Computed values

gas-phase reaction Lu(OMe)3 → LuH(OMe)2 + HCHO | transition-state theory on PBE0-D3(BJ) (remark: not checked against measurements; the saddle lies below the separated products) | log10 k∞ (s⁻¹) at 200 °C -10.1 | log10 k∞ (s⁻¹) at 300 °C -5.0 | log10 k∞ (s⁻¹) at 400 °C -1.5